First-principles data

Formula & Symmetry & Method & Average Ag-site bond length (9 nearest neighbors) [Å] \\
\hline
Ag2Au3Sn & No. 12 & DFT (PBEsol) & 2.884 \\